Crystal & Space group & Case & Theory & Remark & Mean electron effective mass [m_e] \\
\hline
mercury gallium selenide & C2 & - & DFT (PBEsol) & - & 0.10 \\
ordered Mg$_{0.25}$Zn$_{0.75}$Ge$_{0.5}$Si$_{0.5}$N$_{2}$ & P1 & - & DFT (LDA) & - & 0.30 \\
ordered W$_{0.5}$Mo$_{0.5}$Te$_{2}$ & Pmma & free-standing 2D crystal, 2-layer slab & rSCAN & doubtful & 1.19 \\
BiSbSe$_{2}$Te & C2/m & - & PBE+D3(BJ) & doubtful: the gap is so narrow that the bands may be inverted & 0.11 \\
SiSSe & P3m1 & free-standing 2D crystal, 1-layer & DFT (LDA) & - & 0.24 \\
In3Ga3Se5Te & Cm & sheet, 2 layers & r2SCAN+D3(BJ) & - & 0.18 \\
SrPbZr$_{2}$O$_{6}$ & P4mm & - & DFT (PBE) & - & 0.66 \\
AlIn2B3N6 & Cm & - & DFT (PBE) & - & 0.32 \\
AlIn3Ga2Se4S2 & Cm & - & PBE+D3(BJ) & - & 0.15 \\
ordered KCl$_{0.6}$Br$_{0.4}$ & C2/m & - & DFT (PBE) & - & 0.42 \\
Sn3SiGe2O12 & P2 & - & DFT (PBE) & - & 0.45 \\
Pb2SeSO6 & - & sheet & DFT (r2SCAN) & doubtful & 1.55 \\
ordered Sn$_{0.5}$Ge$_{0.5}$SSe & C2 & - & DFT (PBEsol) & - & 0.25 \\
CsRbPtI6 & F-43m & - & DFT (PBE) & doubtful: the gap is so narrow that the bands may be inverted & 0.32 \\
ordered Cd$_{0.25}$Mg$_{0.25}$Zn$_{0.5}$S$_{0.75}$Se$_{0.25}$ & Cm & - & DFT (r2SCAN) & - & 0.19 \\
Mg2SnSiN4 & I-4 & - & DFT (PBE) & - & 0.25 \\
ordered Sc$_{0.25}$In$_{0.25}$Al$_{0.5}$N & P2/m & - & DFT (PBEsol) & doubtful & 0.54 \\
boron nitride & P-6m2 & free-standing 2D crystal, 1-layer & r2SCAN+rVV10 & - & 0.94 \\
BaSrCu4O4 & I-4m2 & - & PBE+U & - & 0.56 \\
hafnium germanate & P2/c & - & SCAN & - & 0.53 \\
ordered ZnGe$_{0.5}$Si$_{0.5}$N$_{2}$ & Pc & - & DFT (PBE) & - & 0.24 \\
WSeTe & P6$_{3}$mc & free-standing 2D crystal, 2-layer slab & rev-vdW-DF2 & doubtful & 0.54 \\
Ba4SiGe3O12 & P1 & - & vdW-DF-cx & - & 0.45 \\
InGaAlN3 & Cm & - & PBE+D3(BJ) & - & 0.16 \\
thallous oxide & R-3m & free-standing 2D crystal, 1-layer & PBEsol+D3(BJ) & - & 0.12 \\
ordered NaTa$_{0.5}$Nb$_{0.5}$O$_{3}$ & R3 & - & DFT (PBE) & - & 0.71 \\
β-gallium(II) selenide & - & free-standing 2D crystal, 2-layer slab & r2SCAN+D3(BJ) & doubtful & 0.16 \\
CuAlNCl & P3m1 & - & PBE+D3 & - & 0.37 \\
1T-hafnium disulphide & - & free-standing 2D crystal, 2-layer slab & PBE+D3(BJ) & - & 0.43 \\
Cd$_{6}$S$_{5}$Se & P1 & - & MS2 & - & 0.14 \\
ZrSi$_{4}$GeN$_{8}$ & I-4 & - & LAK & - & 0.47 \\
ZnCdIn4O8 & F-43m & - & DFT (LDA) & - & 0.15 \\